Computed values

Compound  Method  Remark  Energy required to break the bond at T = 0 K [eV]
gas-phase dissociation MoO2(NEtMe) → MoO(NEtMe) + O  ωB97M-V//ωB97X-D3(BJ)  not checked against measurements  6.48
gas-phase dissociation ZnH(NMe2) → Zn(NMe2) + H  CCSD(T)//ωB97X-D3(BJ)  not checked against measurements  3.52